Simulation summary

(110)-oriented HgCs₂F₆ surface in Fm-3m, 9.6 Å thick layer; GGA-PBEsol (remark: doubtful: the cells may be in different spin or electronic states, so their differences needn't come from the stated change); density of states within about 0.2 eV of the Fermi level: 1.117 states/eV per atom
CrB-type NbB in Cmcm; GGA-PBEsol; density of states within about 0.2 eV of the Fermi level: 0.246 states/eV per atom; mean Fermi velocity: 5.668 10⁵ m/s
AlCa₂F₈, slab cut parallel to the (100) plane, ≈13-Å-thick layer with the outermost Ca substituted by Mg, indices in the ordered crystal's lattice basis; r²SCAN; density of states within about 0.2 eV of the Fermi level: 1.116 states/eV per atom
(010)-oriented Mo₂V surface in P2₁/m, 10.9 Å thick layer; HISS; density of states within about 0.2 eV of the Fermi level: 0.604 states/eV per atom
PdRu₂Hf₃, slab cut parallel to the (101) plane, approximately 12 Å thick, {310} in cubic notation, with osmium replacing the outermost ruthenium; GGA-PBEsol; density of states within about 0.2 eV of the Fermi level: 0.683 states/eV per atom
Ti2IrGe2 in P4/mnc, (101) surface, 9.6 Å film; GGA-PBEsol; density of states within about 0.2 eV of the Fermi level: 0.632 states/eV per atom
AgPdSr₂ in Fm-3m; GGA-PBEsol; density of states within about 0.2 eV of the Fermi level: 0.501 states/eV per atom; mean Fermi velocity: 6.341 10⁵ m/s; shear modulus (Hill average): 18.57 GPa; Young's modulus (Hill average): 48.39 GPa; elastic constant C11: 65.37 GPa; elastic constant C12: 28.61 GPa
SnTi₄N₂O in P-6m2; LDA; density of states within about 0.2 eV of the Fermi level: 0.530 states/eV per atom